{"formula": "cubic LiCo4AlO8", "sg": "F-43m", "case": "temperature: 300, mass of: Li, mass: 65.0", "xc": "Boltzmann equation in r²SCAN+U, with Li's mass set to 65", "off-diagonal fraction of the phonon thermal conductivity at 300 K in an r2SCAN+U BTE calculation with the mass of one atomic species changed [%]": 0.79, "4ph share of the total scattering rate of heat-carrying phonons at 300 K (r2SCAN+U phonon BTE, mass substitution on one element) [%]": 3.3, "phonon MFP at 50% κL accumulation at 300 K from the r2SCAN+U BTE with the atomic mass of one element modified [nm]": 241.5, "lattice thermal conductivity along the a axis at 300 K from the Boltzmann transport equation using r²SCAN+U, with the mass of one element altered [W m-1 K-1]": 43.54, "b-axis lattice thermal conductivity κl at T = 300 K from Boltzmann transport theory in r2SCAN+U, with one element assigned a different mass [W m-1 K-1]": 43.54, "phonon thermal conductivity in the c direction at 300 K from the BTE with r2SCAN+U force constants and an artificial mass for one element [W m-1 K-1]": 43.54}